First-principles data

ordered YInSe1.5S1.5 (P1, #1) was studied in DFT-PBEsol, where its formation energy equals -1.22 eV/atom.